r²SCAN run on Ca3Ga3Sn2VO14 in P321 finished: volume = 13 Å³ per atom